Calculated properties

Se₂SnTe₂Ti [C2] by optB86b-vdW (remark: doubtful: the gap is so narrow that the bands may be crossed or inverted) -> computed bandgap 0.09 eV
BaCa2Ag [P4/mmm] by r²SCAN-L -> V/N 37.5 Å3/atom
SbAsS3 [Pmn21] by rVV10 (remark: doubtful: two programs disagree under rVV10) -> conduction-band effective mass 0.45 m_0
HfO₄Zn₂ [C2/m] by DFT (PBEsol) -> formation energy from the elements -2.29 eV per atom
F₂Fe₂OSe₂Sr₂ [I4/mmm], pressure: 12 GPa by r2SCAN meta-GGA -> largest atomic spin magnetic moment 3.388 Bohr magnetons
ThSe2Cl2 [C2/m], +1.5% biaxial strain in the (001) plane by rVV10 -> V/N 30.1 Å3/atom
GeC [P-6m2], -3% biaxial strain in the (0001) plane, other dimensions held by GFN1-xTB (tight binding) -> lowest q = 0 optical phonon frequency ν_opt (minus sign if imaginary) 92.17 cm-1
PdSe2Br6 [P-1], at 3 GPa by evGW@r²SCAN -> computed bandgap 2.09 eV
C₃Ca₃Se [P6̄m2] by rev-vdW-DF2 -> conduction-band effective mass 1.21 m_0
magnesium aluminum oxide spinel, -3% uniaxial deformation along [111] by rigid-ion Morse (force field) -> energy relative to the unstrained structure 8.040 meV per atom, longitudinal stress in uniaxial tension (+) or compression (−) -9.011 GPa
K2AuBi [Cmcm] by HSE06 hybrid DFT -> V/N 36.1 Å3/atom
Ag₂InMg₃ [P4/mmm] by HSE06 hybrid DFT (remark: doubtful: it relaxed to a cell whose proportions differ from the given one's by over 8%) -> V/N 19.9 Å3/atom
Ba2Sr3Pd [Immm], -0.8% biaxial strain in the (001) plane by r²SCAN+SOC -> density of electronic states g(E) within roughly 0.2 eV on either side of the Fermi level 0.883 states/eV per atom, energy relative to the unstrained structure 0.602 meV per atom, avg. in-plane stress (+ = tension) -0.255 GPa
PtZr₃ [Pm3̄n] by SevenNet-0 (machine-learned potential) -> V/N 20.4 Å3/atom
Na2CaGeCl6 [R3], at 1 GPa by DFT (PBEsol) -> static k value 10.7
GaVO4 [Cmcm], on the lattice of AlVO4 by mBJ -> computed bandgap 3.84 eV
B₄Ca₂Pt₂Rh₃ [Fmmm], at the lattice parameters of Ca₂Rh₃Co₂B₄ by r2SCAN meta-GGA -> density of electronic states g(E) within roughly 0.4 eV on either side of the Fermi level 0.237 states/eV per atom
Al₃As₂In₄Sb₅ [R3m], +3% uniaxial deformation along [0001] by HISS -> V/N 30.6 Å3/atom
Nb₅W [C2/m] by r2SCAN meta-GGA (remark: without LO-TO splitting) -> highest Γ-point phonon frequency 214 cm-1
V2MoCr [Fm-3m] by DFT-LDA -> V/N 12.6 Å3/atom
Si7Ge [I-42m] by r²SCAN0 -> computed bandgap 1.78 eV
As₂Ga₃P [P6₃mc] by r2SCAN meta-GGA -> lowest q = 0 optical phonon frequency ν_opt (minus sign if imaginary) 41.82 cm-1, lattice thermal conductivity (κxx + κyy + κzz)/3 at room temperature 34.13 W/(m·K), κL perpendicular to c at room temperature 37.88 W/(m·K), phonon thermal conductivity along the c-axis at room temperature 26.63 W/(m·K), directionally averaged lattice thermal conductivity at room temperature without isotope scattering 34.97 W/(m·K)
I₅KLi₃Tl [Cm] by MACE-MPA-0 (machine-learned potential) -> incompressibility 11 GPa
K3RbSn2As4 [Cm] by HSE06 hybrid DFT -> highest Gamma-point phonon wavenumber of the calculated cell 236.6 cm-1